{"compound": "BeCd3S4", "space_group": "#121", "method": "AM05", "electron effective mass [m_e]": 0.18}
{"compound": "CuNbO3", "space_group": "#12", "system": "+0.5% uniaxial strain along [001]", "method": "r2SCAN", "remark": "doubtful", "electron effective mass [m_e]": 2.07}
{"compound": "Ge3Cl8", "space_group": "#219", "system": "at 2 GPa", "method": "rVV10", "electron effective mass [m_e]": 0.88}
{"compound": "La2TaN3O", "space_group": "Immm", "method": "r2SCAN", "remark": "doubtful", "electron effective mass [m_e]": 0.31}